Task: estimate the HSE06-D3(BJ)//r2SCAN+rVV10 result for the etch step (*O)3SiH + HF(g) + HF(g) → (*O)2SiHF + *OH + HF(g) (HF breaking the Si-O back bond, with a second HF as the proton's relay) on α-cristobalite SiO2(101) with 4.9 Si-H per nm² (lateral cell size: 1.63 nm²) (remark: not checked against measurements).
Answer: total binding energy of the two coadsorbed reactants relative to the free molecules and surface (negative if bound) -0.67 eV, reaction energy ΔE$_r$ (free reactants → free products) 0.14 eV, energy of reaction for the most favourable site examined, with reactants and products at infinite separation -0.32 eV and energy of reaction from infinitely separated reactants to surface-bound products prior to desorption -0.20 eV

Task: estimate the rev-vdW-DF2//r2SCAN+rVV10 result for the etch step (*Si)Si(OH)3 + H2O(g) + NH3(g) → *SiH + NH3(g) + Si(OH)4(g) (H2O breaking the last Si-Si back bond, with NH3 as the proton's relay; once the site has reacted with 2 H2O) on (111) surface of silicon with every outermost atom terminated by a single hydrogen atom (lateral cell size: 1.15 nm²) (remark: not checked against measurements).
Answer: total binding energy of the two coadsorbed reactants relative to the free molecules and surface (negative if bound) -1.05 eV